reaction of adsorbed cyclo[CCH$_2$CH$_2$CHCHCH$_2$CH$_2$CH] with adsorbed O to adsorbed cyclo[CCH$_2$CH$_2$CCHCH$_2$CH$_2$CH] and OH on Ir(211) by RPBE//rev-vdW-DF2 (remark: not checked against measurements) → reaction energy E$_{rxn}$, non-interacting separate adsorbates 0.02 eV
gas-phase reaction MoOCl(OH)⁻ → MoCl(OH) + O⁻ by ωB97M-V//ωB97X-D3(BJ) (remark: not checked against measurements) → fragmentation energy at 0 K 6.81 eV
hydroxylated α-cristobalite SiO$_2$(101) with 4.9 single silanols per nm², reaction O-Hf(NEtMe)3* + NH3 → O-Hf(NH2)(NEtMe)2* + HNEtMe (co-reactant's ligand exchange; following O-H* + Hf(NEtMe)4 → O-Hf(NEtMe)3* + HNEtMe; the grafted Hf is bonded to one O and one OH of the surface), cell cross-section 1.63 nm² parallel to the surface by RPBE//r2SCAN+rVV10 (remark: not checked against measurements) → pre-reaction adsorption energy, negative when bound -0.28 eV, E$_{rxn}$ at the most stable site found (separated products vs. separated reactants) -0.64 eV
diffusion of germanium along a Σ7 (321)[-111] symmetrical tilt grain boundary in face-centered cubic aluminum by RPBE (remark: the same calculation in r2SCAN missed its lab check) → total activation energy for diffusion along [-111] 0.73 eV, total activation energy for diffusion along [1-45] 0.73 eV, activation energy in the easiest direction minus the bulk value -0.41 eV, Q$_{gb}$,min − Q$_{bulk}$ + E$_{seg}$ -0.67 eV
RhAl [Pm-3m], suspended (100)-oriented film, 0.74 nm in thickness,, 5 atomic planes thick, aluminum outermost on each side by RPBE on rescaled r2SCAN geometries (remark: functionals differ widely on its moments) → N(E$_F$) 0.737 states/(eV atom)
InGaZnO$_4$ in the amorphous state, O atom (bonded to 2 Ga and 1 Zn; 3.74 Å from the defect) at interstitial H (charge +1; as a hydroxyl; nearest metals Zn at 2.3 Å, Ga at 2.4 Å, Zn at 2.8 Å, In at 3.0 Å and Ga at 3.1 Å) by HSE06 on r2SCAN geometries (remark: such values missed their lab check; a learned potential made the glass; the structure isn't a minimum in HSE06; includes a lasting rearrangement of the glass) → ¹⁷O quadrupole coupling constant (C_Q) 4.74 MHz
a shorted capacitor of polar (Pca21) Hf0.5Zr0.5O2 (001) between Rh(110) electrodes, 8 cation planes thick, ordered alloy, fcc Rh strained to fit the film, abrupt single-domain model, polarization counted from cubic fluorite, polarized from bottom to top, with one O vacancy in the outermost layer at the top interface, one per 79 Å², neutral cell, planes counted from the interface that the polarization points away from by r2SCAN+rVV10 (remark: not checked against measurements) → mean Bader charge per cation in cation plane 7 2.66 e, mean Bader charge per cation in cation plane 8 2.39 e
the Si-terminated fluorite CoSi2(111) / 3.3 F atoms per nm² / Si-terminated fluorite CoSi2(111) junction, listed from the bottom up, close-packed rows parallel, the two leads aligned by RPBE (remark: the same calculation in r2SCAN missed its lab check; an idealized interface) → minimum work of separation 1.45 J m-2
amorphous InGaZnO_x (In/Ga/Zn molar ratio 4/1/1), Ga atom (bonded to 5 O at 1.93 to 1.99 Å), defect-free, melt-quenched sample 1 by LAK on r2SCAN geometries (remark: such values missed their lab check; a learned potential made the glass) → NQCC C_Q for Ga-71 16.9 MHz
amorphous InGaZnO_x (In/Ga/Zn molar ratio 5/1/6), O atom (bonded to 2 In and 2 Zn at 2.03 to 2.18 Å), defect-free, melt-quenched sample 3 by LAK on r2SCAN geometries (remark: such values missed their lab check; a learned potential made the glass) → ¹⁷O quadrupole coupling constant (C_Q) 2.89 MHz
interstitial C at the Σ3 (111)[1-10] symmetric tilt grain boundary in CsCl-type RuAl, 3.24 solute atoms per nm² by LAK + Landauer transport (remark: the same calculation in r2SCAN missed its lab check on pure metals' clean boundaries; the solute hardly binds there; the solute's site lies off the boundary plane; the functionals differ widely on the added resistance; may not be converged) → excess specific resistance relative to the clean boundary 0.090 fΩ m², specific resistance (resistance × area) 1.62 fΩ m², average reflection probability R 69.2 %, Landauer G/A 0.4273 ×10¹⁵ S/m²
face-centered cubic Au, chromium substitutional by r2SCAN meta-GGA (remark: the same calculation in PBEsol missed its lab check) → triply degenerate eigenvalue of the elastic dipole tensor (> 0 for dilatation of the crystal) -1.7 eV